Calculated properties

r²SCAN gives orthorhombic In$_2$IrO$_6$ (Pnnm) (at 300 K) a median MFP of heat-carrying phonons of 50 nm, a median speed of heat-carrying phonons of 2.3 km s⁻¹ and a median relaxation time of heat-carrying phonons of 19 ps. r²SCAN predicts that NbRhGe (F-43m) (at 600 K) has a median MFP of heat-carrying phonons of 32 nm, a median speed of heat-carrying phonons of 2.8 km s⁻¹ and a median relaxation time of heat-carrying phonons of 8.7 ps. r²SCAN gives spinel CdIn$_2$O$_4$ (at 300 K) a median MFP of heat-carrying phonons of 170 nm, a median speed of heat-carrying phonons of 2.5 km s⁻¹ and a median relaxation time of heat-carrying phonons of 50 ps. r²SCAN+rVV10 gives rhombohedral ordered Hf$_{0.75}$Zr$_{0.25}$S$_2$ (R$\bar{3}$m) (at 300 K) a median MFP of heat-carrying phonons of 89 nm, a median speed of heat-carrying phonons of 2.9 km s⁻¹ and a median relaxation time of heat-carrying phonons of 41 ps. r²SCAN gives trigonal InSiO$_3$ (P$\bar{3}$1m) (at 600 K) a median MFP of heat-carrying phonons of 120 nm, a median speed of heat-carrying phonons of 3.7 km s⁻¹ and a median relaxation time of heat-carrying phonons of 23 ps. r²SCAN+U gives ZnVSiO5 (P-1) (at 300 K) a median MFP of heat-carrying phonons of 15 nm, a median speed of heat-carrying phonons of 3.3 km s⁻¹ and a median relaxation time of heat-carrying phonons of 5.0 ps. r²SCAN+U+rVV10 predicts that hexagonal CsNiCl$_3$ (P6$_3$/mmc) (at 300 K) has a median MFP of heat-carrying phonons of 8.4 nm, a median speed of heat-carrying phonons of 2.1 km s⁻¹ and a median relaxation time of heat-carrying phonons of 3.4 ps.